| crystal | system | method | remark | result |
|---|---|---|---|---|
| fourth transition state in the aqueous cleavage of the Si-O bond of Si(OSiH3)F2-OSiH3 (a cluster model of SiO2) by water | 3 further explicit waters, in pure water, associative path; at this point: Si-O breaks | ωB97M-V/SMD//B3LYP-D4 | - | Wiberg index of the scissile Si–O bond to the leaving group 0.22; IAO-derived charge of the silicon center 2.00 e; net atomic charge of the leaving O from IAO population analysis -0.86 e |
| third intermediate in the aqueous cleavage of the Si-O bond of SiF3-OSi(OH)3 (a cluster model of SiO2) by HO2⁻ (keeping its O-O bond) | 3 further explicit waters, etchant at 1 mol/L, associative path; at this point: adduct | ωB97M-V/SMD//B3LYP-D4 | - | Wiberg index of the scissile Si–O bond to the leaving group 0.58; IAO-derived charge of the silicon center 1.93 e; net atomic charge of the leaving O from IAO population analysis -1.04 e |
| Int2 (Si(OSiH3)2Cl-OSiH3 + HF, Si–O cleavage, SiO2 cluster model, aq.) | 3 further explicit waters, etchant at 1 mol/L, associative path; at this point: adduct | ωB97M-V/SMD//B3LYP-D4 | a structure keeps a stray imaginary mode | Wiberg index of the scissile Si–O bond to the leaving group 0.45; IAO-derived charge of the silicon center 1.83 e; net atomic charge of the leaving O from IAO population analysis -0.87 e; Si–F Wiberg index for the newly created bond 0.61 |
| third intermediate in the aqueous cleavage of the Si-O bond of Si(OH)3-OSiH3 (a cluster model of SiO2) by H2F3⁻ | 3 further explicit waters, etchant at 1 mol/L, associative path; at this point: adduct | ωB97M-V/SMD//B3LYP-D4 | - | Wiberg index of the scissile Si–O bond to the leaving group 0.38; IAO-derived charge of the silicon center 1.92 e; net atomic charge of the leaving O from IAO population analysis -0.86 e; Si–F Wiberg index for the newly created bond 0.52 |
| the first transition state in the aqueous cleavage of the Si-O bond of SiF3-OSiH3 (a cluster model of SiO2) by HF2⁻ | 3 further explicit waters, etchant at 1 mol/L, associative path; at this point: Si-F forms and H transfer | ωB97M-V/SMD//B3LYP-D4 | - | Wiberg index of the scissile Si–O bond to the leaving group 0.78; IAO-derived charge of the silicon center 2.09 e; net atomic charge of the leaving O from IAO population analysis -1.02 e; bond order (Wiberg) of the nascent Si–F bond 0.16 |
| the first transition state in the aqueous cleavage of the Si-O bond of Si(NH2)(OH)2-OSiH3 (a cluster model of silicon oxynitride) by HF with H3O⁺ | 3 further explicit waters, etchant at 1 mol/L, its parts already together, associative path; at this point: Si-F forms | ωB97M-V/SMD//B3LYP-D4 | - | Wiberg index of the scissile Si–O bond to the leaving group 0.77; IAO-derived charge of the silicon center 1.93 e; net atomic charge of the leaving O from IAO population analysis -1.01 e; bond order (Wiberg) of the nascent Si–F bond 0.12 |
| first intermediate in the aqueous cleavage of the Si-O bond of Si(OH)3-OSiH3 (a cluster model of SiO2) by water | 4 further explicit waters, in pure water, associative path; at this point: adduct | ωB97M-V/SMD//B3LYP-D4 | - | Wiberg index of the scissile Si–O bond to the leaving group 0.55; IAO-derived charge of the silicon center 1.86 e; net atomic charge of the leaving O from IAO population analysis -1.04 e |
| aqueous species Si(OH)3–OSi(OH)F2 | prior to attack on the bond marked by the dash | ωB97M-V/SMD//B3LYP-D4 | - | Wiberg index of the scissile Si–O bond to the leaving group 0.66; IAO-derived charge of the silicon center 1.98 e; net atomic charge of the leaving O from IAO population analysis -1.03 e; highest occupied molecular orbital (HOMO) energy -11.676 eV; E_LUMO (possibly a diffuse state) 0.455 eV |